DFT results

* Cu$_3$V$_3$Li (Cmmm, No. 65), (010) facet: r²SCAN E$_{vac}$ − E$_F$ 2.87 eV
* In$_2$Pt$_2$Ni$_4$N (P4/mmm, No. 123): r²SCAN mean atomic volume 13.1 Å³/atom
* La6GeTe7 (P21): r²SCAN+rVV10 density 6.73 g/cc, E$_{hull}$ (compound itself excluded from the hull) 5 meV per atom, cohesive energy E$_c$ 5.14 eV per atom
* PtMoO4 (P21/c): r²SCAN+U density 6.02 g/cc
* Bi$_{15}$RuLa$_{32}$Sb$_{15}$Te (Pm$\bar{3}$m, No. 221): r²SCAN+rVV10 bulk modulus 56 GPa
* Rb$_2$TeBrClF$_4$ (P$\bar{1}$, No. 2): r²SCAN formation enthalpy -2.22 eV per atom
* BiAl7Ni10 (I4/mmm), (001) slab, spin polarization neglected: r²SCAN E$_{vac}$ − E$_F$ 4.29 eV
* Al$_4$Ti$_5$Mg (P4/m, No. 83): r²SCAN magnetic moment 0.00 μB/atom
* HgAuRe$_2$Ti$_3$ (Cmmm, No. 65), (010) facet: PET-MAD, on structures that it relaxed and DFT didn't (remark: on (010), next to Au) H$_2$ dissociation final-state energy E$_{FS}$ (adjacent fragments, ML potential energies and geometries) 0.22 eV
* Ca2As2O7 (P41212): an optimally tuned hybrid with spin-orbit coupling computed electronic band gap 7.01 eV
* Ir$_2$Fe (Immm, No. 71): r²SCAN max. atomic moment 3.00 μB, saturation magnetisation μ_0M_s 0.74 T, modulus of the electron spin polarization P(E$_F$) 15 %, energy by which FM order is favored over the best competing order 45 meV per magnetic atom
* Al$_2$Ni$_4$FeTi (P4/mmm, No. 123), (100) facet: learned potential, on a structure that it relaxed and DFT didn't MLIP adsorption energy of H (MLIP-relaxed structure, no DFT relaxation) -0.78 eV, MLIP adsorption energy of N (MLIP-relaxed structure, no DFT relaxation) -1.70 eV, NH$_2$ adsorption energy E$_{ads}$ by machine-learned force field (MLFF-optimised geometry, not re-optimised with DFT) -0.95 eV
* Ca$_4$SiTe$_2$ (I$\bar{4}$2d, No. 122): r²SCAN+rVV10 formation enthalpy -1.29 eV per atom
* Cu$_3$Rb$_2$O$_4$ (C2/m, No. 12): r²SCAN+U mean atomic volume 17.1 Å³/atom
* Ni2Zn3Si (Fd-3m), (100) surface: RPBE E$_{ads}$(Cl) from RPBE -1.00 eV, RPBE adsorption energy of OH -0.30 eV, energy of adsorption of Cl minus that of OH using the Hammer–Hansen–Nørskov revised PBE (RPBE) functional -0.70 eV
* Cs4SnSe4 (P-43m): r²SCAN mean atomic volume 42.7 Å³/atom
* VCu$_2$AgTe$_4$ (P$\bar{4}$2m, No. 111): r²SCAN density 5.93 g/cc, E$_{hull}$ (compound itself excluded from the hull) 13 meV per atom, cohesive energy E$_c$ 3.33 eV per atom
* Al$_2$Mg$_3$Si$_3$O$_{12}$ garnet, Na interstitial defect (Na$_{\mathrm{i}}$): the study of a defect (r²SCAN, against HSE06's band edges) E$_{form}$ (mid-gap Fermi level, growth conditions favoring the defect) 3.02 eV, mid-gap formation enthalpy ΔH$_f$ of the Na interstitial (Δμ_Na = 0 relative to the element) 1.71 eV
* Ga$_{16}$CON$_{14}$ (P$\bar{4}$m2, No. 115): r²SCANh formation enthalpy -0.66 eV per atom
* Ac4O5Te (P-3m1): HSE computed electronic band gap 1.95 eV
* Pd$_8$Rh$_4$Li$_2$Na$_2$Ge$_3$Si$_3$ (C2/m, No. 12): r²SCAN density 8.60 g/cc, E$_{hull}$ (compound itself excluded from the hull) 125 meV per atom, cohesive energy E$_c$ 4.41 eV per atom, N(E$_F$) 0.24 per eV per atom
* In$_3$ZnS$_4$ (P3m1, No. 156): r²SCAN+rVV10 density 4.45 g/cc, E$_{hull}$ (compound itself excluded from the hull) 171 meV per atom, cohesive energy E$_c$ 3.34 eV per atom, N(E$_F$) 0.18 per eV per atom
* Ta$_2$TiCO$_2$ (Amm2, No. 38): r²SCAN shear modulus of elasticity 149 GPa, Young's modulus E 376 GPa
* Y7TiIr16O48 (P31m): r²SCAN computed electronic band gap 0.00 eV